Computed values

1. Na3Se4 (Pm): r2SCAN+rVV10 theoretical least direct gap 1.25 eV
2. orthorhombic lead yttrium silver telluride (Pb<sub>2</sub>YAgTe<sub>4</sub>) (Cmmm): HSE06 hybrid DFT theoretical least direct gap 1.36 eV
3. orthorhombic lithium copper gallium fluoride (Li<sub>2</sub>CuGaF<sub>6</sub>) (Pnnm): HSE06 hybrid DFT theoretical least direct gap 3.59 eV, theoretical band gap with spin-orbit coupling 3.57 eV
4. Eu2BN2Br (R-3m): HSE06 hybrid DFT theoretical least direct gap 1.79 eV
5. rhombohedral B<sub>8</sub>AsP (R3m): HSE06 hybrid DFT theoretical least direct gap 2.46 eV
6. tetragonal calcium osmium oxide (CaOs<sub>2</sub>O<sub>6</sub>) (P4<sub>2</sub>/mnm): HSE06 hybrid DFT theoretical least direct gap 1.72 eV, theoretical band gap with spin-orbit coupling 1.35 eV
7. triclinic PbAl<sub>9</sub>P<sub>9</sub>Te<sub>2</sub>S<sub>36</sub> (P1): HSE06 hybrid DFT theoretical least direct gap 1.53 eV
8. orthorhombic Y<sub>5</sub>Si<sub>3</sub>N<sub>9</sub> (Cmce): HSE06 hybrid DFT theoretical least direct gap 3.04 eV, theoretical band gap with spin-orbit coupling 3.02 eV
9. LiGaGe2Si5As2 (P21/m): HSE06 hybrid DFT theoretical least direct gap 0.83 eV
10. ZnPtF6 (R-3): HSE06 hybrid DFT theoretical least direct gap 4.37 eV, theoretical band gap with spin-orbit coupling 4.28 eV
11. rhombohedral osmium silicide (OsSi<sub>7</sub>) (R-3): HSE06 hybrid DFT theoretical least direct gap 1.01 eV
12. RbTlIn2Se4 (I422): HSE06 hybrid DFT theoretical least direct gap 3.04 eV
13. rhombohedral thallium lutetium oxide (TlLuO<sub>2</sub>) (R-3m): HSE06 hybrid DFT theoretical least direct gap 2.15 eV, theoretical band gap with spin-orbit coupling 1.79 eV
14. MgCdTe2 (I-42d): HSE06 hybrid DFT theoretical least direct gap 2.45 eV, theoretical band gap with spin-orbit coupling 2.16 eV
15. monoclinic gadolinium lutetium oxide (GdLuO<sub>3</sub>) (C2): HSE06 hybrid DFT theoretical least direct gap 5.29 eV, theoretical band gap with spin-orbit coupling 5.18 eV
16. orthorhombic ZnInAl<sub>2</sub>As<sub>3</sub>Se (Pmm2): HSE06 hybrid DFT theoretical least direct gap 1.73 eV, theoretical band gap with spin-orbit coupling 1.64 eV, density 4.60 g/cm³, energy above competing phases 32 meV/atom